DFT results

Task: estimate the HSE result for O-site vacancy in an amorphous InGaZnO$_{4}$ model cooled at 3 K/ps (168-atom cell, configuration 4, Fermi energy at the conduction band edge, ½O$_{2}$ reference) (remark: a learned potential made the glass; not checked against measurements).
Answer: defect formation energy at the lowest-energy site, q = +2 1.78 eV and defect formation energy at the lowest-energy site, q = 0 2.76 eV

Task: estimate the r2SCAN+rVV10 result for amorphous HfO$_{2}$ with F (rearranged, 0.8 HF adsorbed per nm²) (periodic surface cell, 1.20 nm² in area) (remark: from a provisional projection; one patch of a glass that a learned potential made).
Answer: average ICOHP of intact back bonds to F and O before modification, for surface Hf that bonds to 1 added F -5.14 eV and mean back-bond ICOHP after the modification step for surface hafnium bearing 1 added F (intact bonds to fluorine and oxygen only) -4.42 eV

Q: What does PBEsol ΔSCF on r2SCAN+rVV10 geometries give for a C atom (in C5H13O2Si; bonded to 3 H and C) of the adsorbed product of the step O-H* + Si(nPr)(OMe)3 → O-Si(nPr)(OMe)2* + MeOH on α-cristobalite SiO2(101) with 4.9 single silanols per nm² (coverage 0.61 per nm²) (remark: its lab check passed, but had no case like this; the product may have lower forms)?
A: The E$_{B}$(C 1s) (adsorbate-free surface E$_{vac}$ = 0, calibrated to one experimental line) is 290.16 eV.

Task: estimate the harmonic transition-state theory on optB88-vdW//rev-vdW-DF2 result for H$_{2}$O* → OH* + H* on ethylbenzene-precovered Ru(0001) (1.3 molecules/nm²) (1.59 nm² cell, PhEt: ethylbenzene) (remark: the same calculation in rev-vdW-DF2 missed its lab check on clean surfaces' barriers).
Answer: log10(k$_{f}$/s⁻¹) at 200 °C 8.0, log10(k$_{f}$/s⁻¹) at 300 °C 8.8, log10(k$_{f}$/s⁻¹) at 400 °C 9.4 and log10 of the reverse rate coefficient in s⁻¹ per surface site at 300 °C, for unit coverages of the reacting species 4.4

Task: estimate the r²SCAN result for cleavage through a sheet of Ti on Si sites in the (111) plane of Si (elemental silicon) [Fd$\bar{3}$m] (1.95 Ti atoms/nm² (1 per 4 primitive surface cells), charge-neutral supercell, cleaved between atomic layers 2.36 Å apart).
Answer: maximum local magnetic moment at a rigid opening of 1.4 Å 0.48 μB, maximum local magnetic moment at a rigid opening of 2.2 Å 0.62 μB and maximum local magnetic moment at large rigid separation 0.73 μB

Q: What does harmonic transition-state theory on optB88-vdW//rev-vdW-DF2 give for breakdown of MoO(CH$_{3}$)Cl already adsorbed on molybdenum (110) into MoOCl* and CH$_{3}$* (remark: the same calculation in rev-vdW-DF2 missed its lab check on barriers; an earlier saddle may be higher)?
A: The log10(k$_{f}$/s⁻¹) at 200 °C is 12.1, the log10(k$_{f}$/s⁻¹) at 300 °C is 12.2, the log10(k$_{f}$/s⁻¹) at 400 °C is 12.3 and the log10 of the reverse rate coefficient in s⁻¹ per surface site at 300 °C, for unit coverages of the reacting species is 6.9.